At the r2SCAN+D3(BJ)-ATM level, monoclinic Ag<sub>3</sub>NbS<sub>2</sub>SeTe [Cm] shows an average high-frequency dielectric constant of 5.429 and a long-wavelength refractive index n<sub>∞</sub> averaged over polarisation directions of 2.330. At the DFT-PBEsol level, orthorhombic Al<sub>2</sub>BN<sub>2</sub>P [Imm2] (remark: doubtful) shows an average high-frequency dielectric constant of 6.866 and a long-wavelength refractive index n<sub>∞</sub> averaged over polarisation directions of 2.620. According to DFT-r2SCAN, tetragonal Ag<sub>2</sub>FH<sub>2</sub>Rb [I4/mmm] (remark: doubtful: two programs disagree under PBEsol) has an average high-frequency dielectric constant of 5.992 and a long-wavelength refractive index n<sub>∞</sub> averaged over polarisation directions of 2.448. In experiments on unstrained N4Si3 (amorphous), the electronic permittivity is 3.8. In experiments on unstrained N4Si3 (α, P31c), the refractive index is 2.1 (single crystal). According to r2SCAN+D3(BJ)-ATM, alpha-N<sub>4</sub>Si<sub>3</sub> [P31c] (+2.25% shear strain between [0001] and [11-20]) has an average high-frequency dielectric constant of 4.019 and a long-wavelength refractive index n<sub>∞</sub> averaged over polarisation directions of 2.005. According to r2SCAN+D3(BJ)-ATM, orthorhombic CdMg<sub>2</sub>SSe<sub>3</sub>Zn [Amm2] has an average high-frequency dielectric constant of 5.035 and a long-wavelength refractive index n<sub>∞</sub> averaged over polarisation directions of 2.244. At the r2SCAN+D3(BJ)-ATM level, Mg2CdZnO4 [Cm] shows an average high-frequency dielectric constant of 3.649 and a long-wavelength refractive index n<sub>∞</sub> averaged over polarisation directions of 1.910. At the r2SCAN+D4 level, monoclinic Ga<sub>2</sub>In<sub>2</sub>SSe<sub>3</sub> [Pm] (remark: doubtful) shows an average high-frequency dielectric constant of 6.702 and a long-wavelength refractive index n<sub>∞</sub> averaged over polarisation directions of 2.589. According to DFT-r2SCAN, tetragonal GaNaSe<sub>2</sub> [I-42d] has an average high-frequency dielectric constant of 4.976, a long-wavelength refractive index n<sub>∞</sub> averaged over polarisation directions of 2.231 and a Δn (n<sub>e</sub> − n<sub>o</sub>) of 0.012. According to DFT-r2SCAN, orthorhombic CdCu<sub>2</sub>HfSe<sub>2</sub>Te<sub>2</sub> [Fmm2] (-0.5% biaxial strain in the (001) plane) (remark: doubtful) has an average high-frequency dielectric constant of 9.066 and a long-wavelength refractive index n<sub>∞</sub> averaged over polarisation directions of 3.011. At the DFT-r2SCAN level, orthorhombic AgAuCa<sub>2</sub>Te<sub>6</sub>Y<sub>2</sub> [Amm2] (-1% biaxial strain in the (001) plane) (remark: doubtful) shows an average high-frequency dielectric constant of 9.079 and a long-wavelength refractive index n<sub>∞</sub> averaged over polarisation directions of 3.013. According to DFT-PBEsol, monoclinic BrI<sub>3</sub>O<sub>2</sub>Sr<sub>4</sub> [Cm] has an average high-frequency dielectric constant of 3.966 and a long-wavelength refractive index n<sub>∞</sub> averaged over polarisation directions of 1.992. At the AK13 level, tetragonal Na<sub>2</sub>PSe<sub>4</sub>Tl [I-42m] shows an average high-frequency dielectric constant of 4.247, a long-wavelength refractive index n<sub>∞</sub> averaged over polarisation directions of 2.061 and a Δn (n<sub>e</sub> − n<sub>o</sub>) of 0.115. According to DFT-PBEsol, orthorhombic CaCl<sub>3</sub>In [Cmcm] (on the lattice of CaInBr3) has an average high-frequency dielectric constant of 3.382 and a long-wavelength refractive index n<sub>∞</sub> averaged over polarisation directions of 1.839. According to DFT-r2SCAN, triclinic AgHgNaSeSiTe<sub>3</sub> [P1] (remark: doubtful) has an average high-frequency dielectric constant of 8.302 and a long-wavelength refractive index n<sub>∞</sub> averaged over polarisation directions of 2.881. At the DFT-r2SCAN level, orthorhombic AuGaO<sub>3</sub> [Cmmm] shows an average high-frequency dielectric constant of 6.143 and a long-wavelength refractive index n<sub>∞</sub> averaged over polarisation directions of 2.478. At the DFT-PBEsol level, rhombohedral O<sub>6</sub>Pb<sub>3</sub>Sn [R3] shows an average high-frequency dielectric constant of 6.362 and a long-wavelength refractive index n<sub>∞</sub> averaged over polarisation directions of 2.522. According to DFT-PBEsol, triclinic CdMgTe<sub>5</sub>Zn<sub>3</sub> [P1] has an average high-frequency dielectric constant of 8.201 and a long-wavelength refractive index n<sub>∞</sub> averaged over polarisation directions of 2.864. Measurements on CaO3Zr (orthorhombic perovskite, Pnma) find a refractive index of 2.06 (at 589 nm, greatest principal value). At the DFT-PBEsol level, orthorhombic CaO<sub>3</sub>Zr [Cmcm] shows an average high-frequency dielectric constant of 4.620 and a long-wavelength refractive index n<sub>∞</sub> averaged over polarisation directions of 2.150. At the HLE16 level, monoclinic AuBiO<sub>6</sub>Sr<sub>2</sub> [C2/m] shows an average high-frequency dielectric constant of 4.970 and a long-wavelength refractive index n<sub>∞</sub> averaged over polarisation directions of 2.229. At the DFT-PBEsol level, monoclinic BaRb<sub>2</sub>Sn<sub>2</sub>Te<sub>4</sub> [C2/m] (remark: doubtful) shows an average high-frequency dielectric constant of 9.013 and a long-wavelength refractive index n<sub>∞</sub> averaged over polarisation directions of 3.002. At the DFT-PBEsol level, monoclinic HgS<sub>2</sub>Se<sub>2</sub>Zn<sub>3</sub> [C2] (remark: doubtful) shows an average high-frequency dielectric constant of 7.882 and a long-wavelength refractive index n<sub>∞</sub> averaged over polarisation directions of 2.807. According to DFT-PBEsol, trigonal NaScTe<sub>2</sub> [P-3m1] (remark: doubtful) has an average high-frequency dielectric constant of 10.19 and a long-wavelength refractive index n<sub>∞</sub> averaged over polarisation directions of 3.192. At the DFT-PBEsol level, monoclinic Br<sub>6</sub>HfK<sub>2</sub> [C2/m] (on the lattice of Tl2HfBr6) shows an average high-frequency dielectric constant of 3.578 and a long-wavelength refractive index n<sub>∞</sub> averaged over polarisation directions of 1.892. At the DFT-PBEsol level, monoclinic Cl<sub>2</sub>Ge<sub>2</sub>La<sub>2</sub>OS<sub>3</sub> [Pm] (remark: doubtful) shows an average high-frequency dielectric constant of 4.980 and a long-wavelength refractive index n<sub>∞</sub> averaged over polarisation directions of 2.232. At the r2SCAN+D3(BJ) level, monoclinic AcNa<sub>2</sub>S<sub>2</sub>Te<sub>2</sub>Y [P2/m] shows an average high-frequency dielectric constant of 5.343 and a long-wavelength refractive index n<sub>∞</sub> averaged over polarisation directions of 2.312. At the DFT-r2SCAN level, rhombohedral BeCd<sub>3</sub>S<sub>2</sub>Se<sub>2</sub> [R3m] (+0.5% biaxial strain in the (10-10) plane) (remark: doubtful) shows an average high-frequency dielectric constant of 5.831 and a long-wavelength refractive index n<sub>∞</sub> averaged over polarisation directions of 2.415. According to DFT-r2SCAN, tetragonal CdHgMgSe<sub>4</sub>Zn [I-4] (remark: doubtful) has an average high-frequency dielectric constant of 6.598 and a long-wavelength refractive index n<sub>∞</sub> averaged over polarisation directions of 2.569. Experimentally, O3Y2 (Ia-3) has an electronic permittivity of 3.7 (from n squared). Experimentally, O3Y2 (bixbyite, Ia-3) has a refractive index of 1.91 (at 589 nm). At the DFT-r2SCAN level, A-type O<sub>3</sub>Y<sub>2</sub> [P-3m1] shows an average high-frequency dielectric constant of 4.112, a long-wavelength refractive index n<sub>∞</sub> averaged over polarisation directions of 2.028 and a Δn (n<sub>e</sub> − n<sub>o</sub>) of -0.050. At the DFT-PBEsol level, rhombohedral In<sub>2</sub>O<sub>6</sub>SnSr [R3] shows an average high-frequency dielectric constant of 4.637 and a long-wavelength refractive index n<sub>∞</sub> averaged over polarisation directions of 2.153. At the DFT-r2SCAN level, tetragonal Al<sub>3</sub>As<sub>2</sub>CuSe<sub>2</sub> [P-4m2] (on the lattice of CuAl3As2Te2) (remark: doubtful) shows an average high-frequency dielectric constant of 8.061 and a long-wavelength refractive index n<sub>∞</sub> averaged over polarisation directions of 2.839. According to DFT-PBEsol, rhombohedral Cl<sub>6</sub>Cs<sub>2</sub>HgSn [R-3] has an average high-frequency dielectric constant of 6.277 and a long-wavelength refractive index n<sub>∞</sub> averaged over polarisation directions of 2.505. At the DFT-PBEsol level, chalcopyrite AgAlTe<sub>2</sub> (remark: doubtful) shows an average high-frequency dielectric constant of 9.122 and a long-wavelength refractive index n<sub>∞</sub> averaged over polarisation directions of 3.020.